Computed values

r²SCAN gives the (110) surface plane of scandium indium gallium nitride Sc2In2GaN5 in C2/m (12.1 Å thick film) an ionisation energy of 4.33 eV. r²SCAN gives the calcium magnesium arsenide CaMg5As4 in P-3m1 a formation energy of -0.95 eV atom⁻¹. r²SCAN gives the (001) surface of RbMnO4 in Pnma (3.8 Å film) a surface formation energy of 0.14 J/m^2. HSE06 predicts that the (100) surface plane of BeZnGe2As4 in I-4 (11.0 Å thick film) has a surface formation energy of 1.01 J/m^2. LDA predicts that the Ca-Ga-Al compound Ca2Ga3Al in Cm (remark: doubtful: it includes the strain energy of another functional's geometry) has a formation energy of -0.52 eV atom⁻¹. LDA gives the Fe-Ni-Al compound FeNi4Al in C2/m a magnetic moment per atom of 0.60 μB per atom. HSE06 predicts that the (11-20) surface of KZrTe2 in R3m (6.1 Å film) has an electronic DOS in a window of about ±0.2 eV centered on the Fermi energy of 0.184 states/eV per atom. HSE06 gives the (100) surface plane of lanthanum yttrium antimonide La2YSb2 in P4/mbm (12.5 Å thick film) a WF of 3.20 eV. GAM predicts that the (100) surface of Ag2SnS2Te in Cmc21 (18.4 Å film) has an ionisation energy of 5.28 eV. PBEsol+DMFT predicts that a Bi dopant on an Au site (Bi_{Au}) in B11 TiAu in P4/nmm (Bi doping level: 25%) has a largest persistent d-electron local moment in the paramagnet of 0.376 μB and a largest instantaneous d-shell magnetic moment of 1.708 μB. SG4 predicts that a (010)-cut slab of Nb-Ru compound Nb3Ru (~9 Å thick ({110} of the parent cubic lattice), outermost Nb replaced by Mo) (remark: doubtful) has an electronic DOS in a window of about ±0.2 eV centered on the Fermi energy of 1.039 states/eV per atom. r2SCAN+rVV10 predicts that a Nb dopant on a Ca site (Nb_{Ca}) in α-calcium fluoride (1 in every 8 substituted) (remark: doubtful: the run may have ended in a false, metastable or unconverged electronic or spin state) has a calculated HOMO-LUMO gap of 0.000 eV.